First-principles data

Within DFT-r2SCAN, Al substituting for Zn (site 1 of 2) in MgCdZn2Se4 in P3m1 (1 in 8) is found to have a lattice constant a of 4.159 Å, a unit cell dimension c of 13.62 Å, a ⟨d⟩ from the doped site to its 4 NNs of 2.468 Å and a change in cell volume per atom of 1.523 %.

Within DFT-r2SCAN, LaRuNAs in P4/nmm is found to have a lattice constant a of 4.080 Å and a unit cell dimension c of 8.315 Å.

cubic VCrRuGa in F-43m, no. 216 was studied in DFT-PBEsol (remark: doubtful), where its lattice constant a equals 5.934 Å, its ρ equals 8.701 g/cm3, its avg. NN distance r_NN equals 2.570 Å and its shortest interatomic distance equals 2.570 Å.

In3GaAl3N7 in Cm was studied in DFT-HSE06, where its lattice constant a equals 14.36 Å, its cell length b equals 3.275 Å, its unit cell dimension c equals 8.023 Å, its ρ equals 5.618 g/cm3, its avg. NN distance r_NN equals 1.949 Å and its β (conventional cell) equals 111.6 degrees.

A substitutional hafnium impurity at the scandium site (Hf(Sc)) in hexagonal Mg3Sc3Rh2 in P-62m, no. 189 (1 in every 9 substituted) was studied in DFT-r2SCAN, where its lattice constant a equals 7.551 Å, its unit cell dimension c equals 3.209 Å, its ⟨d⟩ from the doped site to its 12 NNs equals 3.022 Å and its change in cell volume per atom equals -0.116 %.

Within DFT-HSE06, monoclinic In3GaAl4Sb8 in Pm, no. 6 is found to have a lattice constant a of 7.726 Å, a cell length b of 4.455 Å, a unit cell dimension c of 14.78 Å, a ρ of 4.962 g/cm3, an avg. NN distance r_NN of 2.694 Å and a β (conventional cell) of 100.1 degrees.

A substitutional arsenic impurity at the silicon site (As(Si)) (site 6 of 6) in triclinic PdSi3P2 in P1, no. 1 (1 in every 18 substituted) was studied in DFT-r2SCAN, where its lattice constant a equals 4.866 Å, its cell length b equals 5.563 Å, its unit cell dimension c equals 8.108 Å, its ⟨d⟩ from the doped site to its 4 NNs equals 2.377 Å and its change in cell volume per atom equals 0.951 %.

Within DFT-r2SCAN, a substitutional gallium impurity at the tin site (Ga(Sn)) in orthorhombic MnSn2SbO8 in Cmmm, no. 65 (1 in every 4 substituted) is found to have a lattice constant a of 6.480 Å, a cell length b of 6.632 Å, a unit cell dimension c of 6.214 Å, a ⟨d⟩ from the doped site to its 6 NNs of 2.004 Å and a change in cell volume per atom of -3.039 %.

In5GaP6 in Pm was studied in DFT-HSE06, where its lattice constant a equals 7.143 Å, its cell length b equals 4.117 Å, its unit cell dimension c equals 10.10 Å, its ρ equals 4.640 g/cm3, its avg. NN distance r_NN equals 2.490 Å and its average bond length from Ga to its 4 closest atoms equals 2.422 Å.

Within DFT-HSE06, B substituting for Ge in clinopyroxene MgGeO3 in C2/c (12.5% B) is found to have a lattice constant a of 9.509 Å, a cell length b of 8.965 Å, a unit cell dimension c of 5.109 Å, a ⟨d⟩ from the doped site to its 4 NNs of 1.501 Å and a change in cell volume per atom of -2.256 %.

monoclinic Ir8Pt in C2/m, no. 12 was studied in DFT-r2SCAN, where its lattice constant a equals 9.046 Å, its cell length b equals 8.184 Å, its unit cell dimension c equals 3.846 Å, its ρ equals 22.33 g/cm3, its avg. NN distance r_NN equals 2.687 Å and its average bond length from Pt to its 12 closest atoms equals 2.750 Å.

Within DFT-r2SCAN, a substitutional sodium impurity at the indium site (Na(In)) in zinc-blende InAs in F-43m, no. 216 (1 in every 16 substituted) is found to have a lattice constant a of 6.125 Å, a ⟨d⟩ from the doped site to its 4 NNs of 2.761 Å and a change in cell volume per atom of 0.823 %.

tetragonal BeGaAlSe4 in I-4, no. 82 was studied in DFT-r2SCAN, where its lattice constant a equals 5.427 Å and its unit cell dimension c equals 10.70 Å.

tetragonal Zr4VN4 in I4/m, no. 87 was studied in DFT-r2SCAN, where its lattice constant a equals 7.013 Å, its unit cell dimension c equals 4.608 Å, its ρ equals 6.915 g/cm3, its avg. NN distance r_NN equals 2.172 Å and its shortest interatomic distance equals 2.158 Å.

Within DFT-r2SCAN, tetragonal La2AgCu4Ge3 in P-4m2, no. 115 is found to have a lattice constant a of 4.310 Å and a unit cell dimension c of 9.898 Å.

A substitutional tin impurity at the zirconium site (Sn(Zr)) in trigonal Y3Zr2N4 in P-3m1, no. 164 (1 in every 8 substituted) was studied in DFT-r2SCAN, where its lattice constant a equals 3.389 Å, its unit cell dimension c equals 13.96 Å, its ⟨d⟩ from the doped site to its 6 NNs equals 2.432 Å and its change in cell volume per atom equals 1.309 %.

Within DFT-r2SCAN, a substitutional iodine impurity at the selenium site (I(Se)) (next to 3 Cu and 1 Ti) in tetragonal TiCu6GeSe8 in I-4m2, no. 119 (1 in every 16 substituted) is found to have a lattice constant a of 7.862 Å, a unit cell dimension c of 11.06 Å, a ⟨d⟩ from the doped site to its 4 NNs of 2.864 Å and a change in cell volume per atom of 0.488 %.

Within r2SCAN+D3(BJ), a substitutional aluminum impurity at the tin site (Al(Sn)) (site 2 of 2) in monoclinic ZrNbSn2S8 in Pm, no. 6 (1 in every 8 substituted) is found to have a lattice constant a of 6.393 Å, a cell length b of 3.586 Å, a unit cell dimension c of 11.74 Å, a ⟨d⟩ from the doped site to its 6 NNs of 2.500 Å and a change in cell volume per atom of -0.988 %.

Substitutional beryllium (Be(Cr)) (12-fold site) in δ-Cr (1 in every 32 substituted) was studied in DFT-r2SCAN, where its lattice constant a equals 4.494 Å, its ⟨d⟩ from the doped site to its 12 NNs equals 2.480 Å and its change in cell volume per atom equals -0.996 %.

Pd substituting for Co in ScZrRuCo in F-43m (1 in 8) was studied in DFT-r2SCAN, where its lattice constant a equals 6.425 Å, its ⟨d⟩ from the doped site to its 8 NNs equals 2.826 Å and its change in cell volume per atom equals 2.532 %.

Within DFT-r2SCAN, cubic Rb2OsF6 in Fm-3m, no. 225 is found to have a lattice constant a of 8.598 Å, a ρ of 4.966 g/cm3, an avg. NN distance r_NN of 2.193 Å and a shortest interatomic distance of 1.949 Å.

A substitutional scandium impurity at the strontium site (Sc(Sr)) in tetragonal Sr2SnO4 in P42/ncm, no. 138 (1 in every 8 substituted) was studied in DFT-r2SCAN, where its lattice constant a equals 5.783 Å, its unit cell dimension c equals 12.47 Å, its ⟨d⟩ from the doped site to its 7 NNs equals 2.444 Å and its change in cell volume per atom equals 0.104 %.

Within DFT-r2SCAN, a substitutional germanium impurity at the arsenic site (Ge(As)) (site 4 of 5) in monoclinic ordered In0.2Ga0.8As in Cm, no. 8 (1 in every 15 substituted) is found to have a lattice constant a of 13.50 Å, a cell length b of 4.063 Å, a unit cell dimension c of 9.965 Å, a ⟨d⟩ from the doped site to its 4 NNs of 2.460 Å and a change in cell volume per atom of 0.055 %.

Within DFT-r2SCAN, a substitutional titanium impurity at the scandium site (Ti(Sc)) in trigonal Sc2C in P-3m1, no. 164 (1 in every 18 substituted) is found to have a lattice constant a of 3.306 Å, a unit cell dimension c of 5.623 Å, a ⟨d⟩ from the doped site to its 3 NNs of 2.086 Å and a change in cell volume per atom of -1.656 %.

Within DFT-r2SCAN, Y4CN in Imma is found to have a lattice constant a of 7.163 Å, a cell length b of 7.227 Å, a unit cell dimension c of 10.15 Å, a ρ of 4.826 g/cm3, an avg. NN distance r_NN of 2.460 Å and a shortest interatomic distance of 2.456 Å.

Nb substituting for Mo in D019 MoCo3 in P63/mmc (1 in 6) was studied in DFT-r2SCAN, where its lattice constant a equals 5.063 Å, its unit cell dimension c equals 4.106 Å, its ⟨d⟩ from the doped site to its 12 NNs equals 2.559 Å and its change in cell volume per atom equals 0.465 %.

Within DFT-HSE06, monoclinic InAl3P3As in Cm, no. 8 is found to have a lattice constant a of 13.21 Å, a cell length b of 3.978 Å, a unit cell dimension c of 6.892 Å, a ρ of 3.386 g/cm3, an avg. NN distance r_NN of 2.395 Å and a β (conventional cell) of 100.0 degrees.

A substitutional hydrogen impurity at the oxygen site (H(O)) (site 3 of 4) in orthorhombic LaTaO4 in Cmc21, no. 36 (1 in every 16 substituted) was studied in DFT-PBEsol, where its lattice constant a equals 3.952 Å, its cell length b equals 14.68 Å, its unit cell dimension c equals 5.509 Å, its ⟨d_NN⟩ at the dopant site equals 1.935 Å and its change in cell volume per atom equals -1.325 %.

Within DFT-r2SCAN, a substitutional tin impurity at the indium site (Sn(In)) in cubic Pd3In in Pm-3m, no. 221 (1 in every 8 substituted) is found to have a lattice constant a of 3.999 Å, a ⟨d⟩ from the doped site to its 12 NNs of 2.820 Å and a change in cell volume per atom of 0.011 %.

Sc3Fe8Ga in R3m was studied in DFT-PBEsol, where its lattice constant a equals 4.789 Å and its unit cell dimension c equals 23.54 Å.

Within HSE06+D3, a substitutional sulfur impurity at the chlorine site (S(Cl)) (2-fold site) in monoclinic ICl in Cm, no. 8 (1 in every 16 substituted) is found to have a lattice constant a of 9.056 Å, a cell length b of 7.583 Å, a unit cell dimension c of 6.192 Å, a ⟨d⟩ from the doped site to its 2 NNs of 2.470 Å and a change in cell volume per atom of 1.117 %.

Within DFT-r2SCAN, W substituting for Nb in TaNbRu4Rh2 in P4/mmm (1 in 4) is found to have a lattice constant a of 5.451 Å, a unit cell dimension c of 3.883 Å, a ⟨d⟩ from the doped site to its 12 NNs of 2.705 Å and a change in cell volume per atom of -0.379 %.